First-principles data

formula	symmetry	case	method	remark	specific surface energy [J/m2]	observed
tetragonal LaVO4	I41/amd	(110) surface, 10.5 Å film	r²SCAN	-	0.76	-
orthorhombic TiPdSi2	Pmc21	(010)-oriented surface, film thickness 9.5 Å	AM05	doubtful: it includes the strain energy of another functional's geometry	1.61	-
cubic V4GaS8	F-43m	(001)-oriented surface, film thickness 9.7 Å	PBE	-	0.27	-
α-Ti	P63/mmc	(0001)-oriented surface, film thickness 18.6 Å	SCAN	doubtful: it includes the strain energy of another functional's geometry	2.20	Ti (P63/mmc): mean surface energy 1.7 J/m²
tetragonal NbP	I41md	(110)-oriented surface, film thickness 10.6 Å	PBE	doubtful: it includes the strain energy of another functional's geometry	2.19	-
D023 ZrAl3	-	(100)-oriented surface, film thickness 10.0 Å	r²SCAN	doubtful: it includes the strain energy of another functional's geometry	1.81	-
InSb	-	(110)-oriented surface, film thickness 11.6 Å	PET-MAD-S 1.6 (machine-learned potential)	-	0.47	-
orthorhombic CoCuAl2	Cmmm	(010)-oriented surface, film thickness 14.0 Å	r²SCAN	doubtful: it includes the strain energy of another functional's geometry	2.09	-